We ran r2SCAN-D4//ωB97X-D3(BJ) on the gas-phase dissociation Cu(acac)(thf) → Cu(thf) + acac (acac: acetylacetonato, thf: tetrahydrofuran) (remark: not checked against measurements) and found that its dissociation energy at 0 K is 4.02 eV.
We ran PBEsol on HSE06 geometries on a pair made of zinc substituting for gallium and zinc substituting for gallium (Zn(Ga)–Zn(Ga)) in gallium nitride (charge -1, spin 1/2, about Cs symmetry, nucleus: Ga with 4 N at 1.92 to 1.96 Å, 3.69 Å from the atom with the most spin, mean of 2 alike) (remark: the isotropic part lacks core polarization) and found that its Fermi contact term for ⁶⁹Ga is -18.9 MHz and its axial hyperfine coupling constant b of ⁶⁹Ga (with A∥ = a + 2b) is 0.53 MHz.
When an O atom (bonded to 3 Ga; 2.08 Å from the defect) at an O vacancy (charge 0; the missing O was bonded to 3 Ga; nearest metals Ga at 1.5 Å, Ga at 1.5 Å, Ga at 2.0 Å, Ga at 3.2 Å and Zn at 3.3 Å) in non-crystalline Ga-Zn oxide of metal composition Ga:Zn = 5:1 is calculated with r2SCAN meta-GGA (remark: not checked against measurements; a learned potential made the glass; with the core hole its sign may differ), the O 1s binding energy shift in the initial-state approximation, relative to the O mean in the pristine film is -0.50 eV and the initial-state O 1s core-level shift (CLS) from the same atom's binding energy in the pristine structure is 0.01 eV.
We ran r2SCAN+rVV10 on the reaction O-H* + GeH4 → O-GeH3* + H2 (first ligand exchange) on α-Al2O3(0001) bearing 15.3 bridging OH per nm² (hydroxylated) (1.37 nm² cell) (remark: charges from the smooth valence density) and found that its net Bader charge of the reacting Ge at the TS is 1.57 e.
We ran optB86b-vdW on a 5-layer stack of BN in Ab Ca Ac Ba Ab stacking (sites lettered from the bottom, anions in capitals) (remark: not checked against measurements; this method probably binds layers somewhat too strongly) and found that its layer-layer binding energy per vdW interface is 25.45 meV/Å².
We ran r2SCAN meta-GGA on an O vacancy complexed with NH near the o-HfO2(100)/a-SiO2 heterointerface (0.3 Å into the orthorhombic HfO2 from interface 1) (remark: one site in one model; this method missed its lab check) and found that its N-H bond length, charge state 0 is 1.022 Å, its harmonic ν(N-H) at charge state 0 is 3412 cm^-1, its anharmonic N-H stretch wavenumber, charge state 0 is 3260 cm^-1, its harmonic N–deuterium stretch wavenumber, q = 0 is 2493 cm^-1 and its anharmonic ν(N-D), q = 0 is 2411 cm^-1.
We ran B2GP-PLYP-D3(BJ)//ωB97X-D3(BJ) on the gas-phase dissociative ionization e⁻ + Si(NMe2)2(OMe) → Si(NMe2)(OMe) + NMe2⁺ (rearranged) + 2 e⁻ (remark: not checked against measurements) and found that its 0 K thermochemical limit for the reaction is 7.63 eV.
We ran LC-ωPBE-D3(BJ)/SMD//B3LYP-D4 on the hydrolysis of the Si–C bond in SiF3-CH2Si(OH)3 (a cluster model of SiC or SiCO) by water in aqueous solution (3 further explicit waters, in pure water, associative path) (remark: this method missed its lab check) and found that its ΔG of the reactant complex vs. separated reactants (25 °C) is 8.8 kJ mol⁻¹, its ΔG_IM relative to the sum of the isolated reactants (adduct intermediate, T = 25 °C) is 19.6 kJ mol⁻¹, its relative Gibbs energy of TS2 at 25 °C (Si-C cleavage and 2 H transfers, separated reactants = 0) is 154.4 kJ mol⁻¹ and its G(product complex) − G(separated reactants) at 25 °C is -66.8 kJ mol⁻¹.
We ran DD-PBE0 on HSE06 geometries on a pair made of yttrium substituting for hafnium and zirconium substituting for hafnium (Y(Hf)–Zr(Hf)) in monoclinic hafnium oxide (charge +1, spin 1, about C1 symmetry, nucleus: Zr with 7 O at 2.00 to 2.27 Å, part of the defect, 3.65 Å from the atom with the most spin) (remark: the isotropic part lacks core polarization) and found that its axial hyperfine parameter b of ⁹¹Zr (defined by A∥ = a + 2b) is -0.07 MHz.
When a Ga atom (bonded to 4 O; 3.91 Å from the defect) at interstitial H (charge -1; as a hydroxyl; nearest metals Ga at 2.4 Å, Ga at 2.4 Å, In at 3.0 Å, In at 3.0 Å and Zn at 3.3 Å) in a-InGaZnO (In:Ga:Zn = 3:1:1) is calculated with r2SCAN meta-GGA (remark: such values missed their lab check; a learned potential made the glass; metals trap two of the electrons, and in HSE06 such forms are almost never as stable as charge +1; includes a lasting rearrangement of the glass; the sign means little, as η is near 1), the ⁷¹Ga quadrupole coupling constant (C_Q) is 12.3 MHz and the electric field gradient asymmetry parameter is 0.99.
We ran r2SCAN meta-GGA on Mg on Si's site next to vanadium (V, which isn't a vacancy) on Si's site in 4H-SiC (P63mc) (in its lowest form at each charge) (remark: its two charges lie on unlike sites or axes; not checked against measurements) and found that its trap level E_t − E_v (0/−) is 0.54 eV, its shift per unit pressure of the (0/-1) defect level measured from the valence band edge, E_T − E_V is 1 meV/GPa and its pressure coefficient of the (0/-1) transition level relative to the conduction band, as depth below the CBM is 1 meV/GPa.
We ran LAK on r2SCAN geometries on In2O3 (Ia-3) with P on 6.25% of the In sites (1.9×10²¹ cm⁻³) (periodic array of neutral dopants, site beside 6 O, at the undoped r2SCAN lattice, site symmetry 2, no spin-orbit coupling) (remark: not checked against measurements; the host is distorted throughout the cell) and found that its Fermi level relative to the conduction band minimum in the rigid-band model of the undoped host with the same number of electrons is 2.274 eV and its DOS at the Fermi level in the rigid-band approximation (undoped host, same electron density) is 3.8e+21 per eV per cm³.
We ran RPBE//rev-vdW-DF2 on the reaction Mo(CH2CHCH2)Cp(CO)2* → Mo(CH2CHCH2)Cp(CO)* + CO* on Mo(321) precovered with 10.8 O per nm² (1.67 nm² cell) (remark: the barrier may be far too high, as the path may not begin at the reactant's lowest pose; the saddle has no imaginary mode on a rigid slab; the clean surface was searched harder than the layer; it binds differently on the clean surface) and found that its ΔΔE_TS (covered − clean, each vs. gas phase) is 5.53 eV.
When hydrogen-doped Zn2SnO4 (P4122) with H substituting on 1.56% of O sites (7.7×10²⁰ cm⁻³) (periodic array of neutral dopants, site beside 3 Zn and 1 Sn, at the undoped r2SCAN lattice, site symmetry 1, no spin-orbit coupling) is calculated with TASK on r2SCAN geometries (remark: the same calculation in HSE06 missed its lab check; the Fermi level is uncertain), the Fermi energy referenced to the VBM is 3.716 eV and the upward shift of the absorption onset energy is 0.816 eV.
We ran r2SCAN on r2SCAN+rVV10 geometries on the adsorbed product of the step O-H* + O-Hf(NMe2)3* → (O)2Hf(NMe2)2* + HNMe2 (earlier: Hf(NMe2)4 binds at O-H and loses NMe2 as HNMe2) on a-InGaZnO4 (6.9 OH/nm²) (coverage 0.86 per nm²) (remark: one small patch, and a learned potential made the glass; the surface is metastable, as it has a lower form; the product may have lower forms) and found that its vacuum level (VL) shift due to the adsorbate, referenced to the adsorbate-free surface is -0.14 eV.
When Al substituting for Si close to the interface of SiO2 with the polar 4H-SiC surfaces (1.4 Å into the 4H-SiC from interface 2, the C face, (000-1), of 4H-SiC against SiO2, at a site bonded to 4 C) is calculated with HSE06 hybrid DFT (remark: one site in one model; this method missed its lab check), the isotropic C-13 hyperfine parameter of the atom with the largest spin population, charge 0 is 36.5 MHz.
We ran ωB97X-D3(BJ) on the product complex of the gas-phase protolysis Rh(EtCp)(chd) + PH3 → Rh(PH2)(chd) + EtCpH (singlet; EtCpH: 1-ethylcyclopentadiene, chd: 1,3-cyclohexadiene) and found that its H–C distance (bond formed in the reaction) is 1.10 Å and its Mayer bond order of the H–C bond formed in the reaction is 0.94.
When bismuth substituting for yttrium (Bi(Y)) in C-type yttrium oxide (on the Y site with 6 O neighbours at a mean 2.28 Å, net spin 0 μB at charge 0 and 1 μB at charge -1) is calculated with DD-r2SCAN (remark: one charge is never the lowest (negative U); the host also self-traps holes; such values missed their lab check), the vertical emission energy for radiative hole capture at charge state -1 is 4.00 eV and the vertical absorption energy for exciting a valence band electron to the defect at charge 0 is 6.62 eV.
We ran r2SCAN meta-GGA on an O atom (bonded to 2 In and 1 Ga; 3.36 Å from the defect) at interstitial H (charge +1; as a hydroxyl; nearest metals Ga at 2.6 Å, Ga at 2.6 Å, Ga at 2.7 Å, Ga at 3.1 Å and In at 3.3 Å) in amorphous In-Ga oxide (In:Ga = 1:2) (remark: such values missed their lab check; a learned potential made the glass; includes a lasting rearrangement of the glass) and found that its ¹⁷O quadrupolar coupling constant C_Q is 5.50 MHz and its electric field gradient asymmetry parameter is 0.42.
When Ce-substituted Pca2₁ HfO2, 12.5% of cation sites ((001) film at -2% biaxial strain, one quasi-random Hf28Ce4O64 cell, single domain, axis 1 the long one and 3 along the polarization as counted from fluorite) is calculated with DFT (PBEsol) (remark: not checked against measurements), the elastic constant C44 is 88 GPa, the elastic constant C55 is 90 GPa and the elastic constant C66 is 132 GPa.
When an O atom (bonded to 4 In; 3.36 Å from the defect) at interstitial H (charge +1; as a hydroxyl; nearest metals Ga at 2.4 Å, In at 2.6 Å, Ga at 2.7 Å, In at 2.7 Å and Ga at 2.8 Å) in amorphous In-Ga oxide (In:Ga = 2:1) is calculated with HSE06 on r2SCAN geometries (remark: such values missed their lab check; a learned potential made the glass), the ¹⁷O quadrupolar coupling constant C_Q is 1.89 MHz.
We ran r2SCAN+rVV10 on the ligand transfer F* + SOCl2 → Cl* + SOFCl, which hands Cl to a top Mg atom (originally bonded to 5 F) on (110)-oriented MgF2 surface (1.58 nm² cell) (remark: the product has a lower form) and found that its equilibrium length of the newly formed Cl-Mg bond in the optimized product structure is 2.44 Å.
When an O vacancy with added 2 F (charge 0; 0.2 Å into the amorphous Al2O3 from the interface; nearest its centre are F at 0.9 Å, Si at 1.6 Å and F at 1.7 Å) in a stack of bilayer of a-Al2O3 on top of a-SiO2 is calculated with PBEsol on HSE06 geometries (remark: atoms' shifts narrowly missed their lab check; one small model of the interface), the defect-induced initial-state O 1s core-level shift for one atom 4.6 Å from the defect center is -0.03 eV.
When Mn on Ti's site in anatase TiO2 (I41/amd) (charge 0, spin 3/2, about D2d symmetry, nucleus: Ti with 6 O at 1.91 to 1.99 Å, 3.02 Å from the atom with the most spin, mean of 4 alike) is calculated with DD-PBE0 on HSE06 geometries, the site spin magnetisation (Voronoi-cell integration) is 0.008 electrons.
When the gas-phase ligand exchange Ti(N(CH3)2)3Cp + Al(CH3)3 → Ti(N(CH3)2)2(CH3)Cp + Al(N(CH3)2)(CH3)2 is calculated with ωB97X-D3(BJ), the entropy of the singlet transition state relative to the separated reactants at 298 K and 1 bar is -251.4 J/(mol K) and the ΔZPE‡ (singlet, relative to separated reactants) is 16.2 kJ mol⁻¹.
We ran HSE06-D3(BJ)//r2SCAN+rVV10 with a ωB97M-V cluster correction on the etch step (*Ge)GeH3 + *Ge-H → *Ge + *Ge + GeH4(g) (GeH4 leaving, with a neighbour's H; once the site has reacted with 2 H2) on Ge(100)-(2×1), with one H on each dimer atom (1.28 nm² cell) (remark: r2SCAN+rVV10 missed its lab check on desorption; may include the relief of strain in an etched pit) and found that its reaction energy (products separated) is 1.80 eV and its desorption energy of the gas-phase product is 0.36 eV.
When a single Bi adatom on Si(100)-(2×1):Cl (1 Cl per Si dimer atom) is calculated with transition-state theory on rev-vdW-DF2 with r2SCAN+rVV10's prefactor (remark: the same calculation in r2SCAN+rVV10 missed its lab check on barriers; the adatom is metastable, as it's lower once it enters or rearranges the surface; only a scale, as the barrier is under 3 kT), the per-path rate constant for hopping in the lowest-barrier direction at 25 °C is 1e+11 s⁻¹, the per-path rate constant for hopping in the lowest-barrier direction at 100 °C is 1.3e+11 s⁻¹, the per-path rate constant for hopping in the lowest-barrier direction at 250 °C is 1.8e+11 s⁻¹ and the per-path rate constant for hopping in the lowest-barrier direction at 400 °C is 2.1e+11 s⁻¹.
We ran RPBE on r2SCAN geometries on vacancy-mediated indium diffusion in cubic ruthenium aluminide (Pm-3m) (on Ru's site, paired with a vacancy of Ru, rich limits set by the pure elements or spontaneous vacancies, ignoring other compounds) (remark: the same calculation in r2SCAN missed its lab check; an upper bound; diffusion in real samples may be far faster) and found that its activation energy for diffusion including vacancy formation in the ruthenium-rich limit is 3.65 eV and its activation energy for diffusion including vacancy formation in the aluminum-rich limit is 2.38 eV.
We ran rev-vdW-DF2 on the reaction CH3OH* → CH3* + OH* on Rh(211) precovered with 9.4 CO per nm² (1.07 nm² cell) (remark: not checked against measurements; the layer rearranges into a higher form than its reference, and a lower one may exist) and found that its surface reaction energy ΔE, each adsorbate in its own cell is 0.37 eV.
We ran transition-state theory with Eckart tunneling on ωB97M-V//ωB97X-D3(BJ) on the vapor-phase conversion of ReF6 and SiH2Cl2 into ReHF5 and SiHCl2F by exchange of ligands (remark: not checked against measurements; strong spin-orbit coupling is left out) and found that its decadic logarithm of the fraction of reactive collisions in the infinite-pressure limit at 100 °C is -16.6, its decadic logarithm of the fraction of reactive collisions in the infinite-pressure limit at 200 °C is -14.2, its decadic logarithm of the fraction of reactive collisions in the infinite-pressure limit at 300 °C is -12.7 and its decadic logarithm of the fraction of reactive collisions in the infinite-pressure limit at 400 °C is -11.6.
When the homogeneous gas-phase protolytic reaction between Al(OH)2Cl and H2O producing Al(OH)3 and HCl is calculated with PW6B95-D3(BJ)//ωB97X-D3(BJ), the enthalpy change from reactants to products at 298 K is 21.7 kJ mol⁻¹.
When technetium substituting for germanium (Tc(Ge)) in rutile germanium dioxide (P4_2/mnm) (charge +2, spin 1/2, about D2h symmetry, nucleus: O with 3 Ge at 1.87 to 1.92 Å, 4.4 Å from the atom with the most spin, mean of 8 alike) is calculated with DD-PBE0 on HSE06 geometries, the ¹⁷O Fermi contact term is -0.49 MHz, the anisotropic part b of the ¹⁷O hyperfine interaction (A∥ = a_iso + 2b) is -0.45 MHz, the ¹⁷O quadrupolar coupling constant C_Q is 7.91 MHz and the site spin magnetisation (Voronoi-cell integration) is 0.002 electrons.